{"compound": "F7 Fe1 Hf1", "space_group": "#11", "method": "PBE+U", "formation energy per atom [eV per atom]": -3.4}